Calculated properties

Formula; Theory; Remark; Reaction enthalpy at 298 K [kJ/mol]
gas-phase reaction BCl3 → BCl2 + Cl; r2SCAN+rVV10//PBE0-D3(BJ); not checked against measurements; 482.1